At the r2SCAN level, one impact of a neutral 50 eV Ar atom on (2×1)-reconstructed silicon (100) surface with one bromine atom bonded to each dimer atom (normal incidence at 0 K, aimed 0.1 Å off the highest Si, the path missing an Br 2.1 Å above the top by 0.77 Å and a top-level Si by 0.10 Å, when the force on the projectile is largest) (remark: not checked against measurements; one trajectory, not a mean) shows a potential energy (relative to the slab at rest and the projectile far away) of 25.80 eV. According to r2SCAN, one impact of a neutral 35 eV Ar atom on bare TiN(100) slab (at normal incidence, lateral offsets 1.08 Å from N at the top and 1.12 Å from Ti 0.2 Å down from the top, surface at 0 K, at F_max on the projectile) (remark: not checked against measurements; one trajectory, not a mean) has a potential energy (relative to the slab at rest and the projectile far away) of 17.97 eV.